| compound | case | theory | remark | free-surface segregation energy from a substitutional site in bulk Ru (negative if bound) (solute at its most stable site on either fracture surface) [eV] |
|---|---|---|---|---|
| hcp Ru (21-31) twin boundary, Zr segregant | one solute per 0.93 nm² of boundary area | r2SCAN | not checked against measurements; the host has moments that may be an artifact | -1.99 |